Simulation summary

According to r2SCAN, Mg5Nb5O17 in Pnnm has a formation energy from the elements of -2.75 eV/atom.
According to r2SCAN+rVV10, SiTe₂ in Fdd2 has a formation energy from the elements of -0.06 eV/atom.
At the r2SCANh level, ordered Hg₀.₀₆₂₅Zn₀.₉₃₇₅O in Cm shows a formation energy from the elements of -1.57 eV/atom.
According to r2SCAN+rVV10, Ba₃As₂P in P6̄2m has a formation energy from the elements of -1.28 eV/atom.